DFT results

The reaction O-Zr(NMe2)3* + H2O → O-Zr(NMe2)2(OH)* + HNMe2 (co-reactant's ligand exchange; following O-H* + Zr(NMe2)4 → O-Zr(NMe2)3* + HNMe2; the grafted Zr is bonded to one O and one OH of the surface) on hydroxylated α-cristobalite SiO₂(101) with 4.9 single silanols per nm² (A = 1.63 nm² per surface cell) was studied in ωB97M-V//r2SCAN+rVV10 (remark: not checked against measurements; includes a rearrangement after desorption; other bonds change too; the starting surface has a lower form), where its desorption energy of the gaseous product equals -0.23 eV.
The reaction H* + H* → H2(g) (recombinative desorption; both atoms leave one Si atom) with both atoms from the first of two neighbouring top atoms that aren't dimerised (SiH-H and SiH-H) on hydrogen-passivated silicon (001) surface with 2×1 periodicity (A = 2.36 nm² per surface cell) was studied in ωB97M-V//r2SCAN+rVV10 (remark: not checked against measurements; includes a rearrangement after desorption), where its desorption energy of the gaseous product equals -0.15 eV.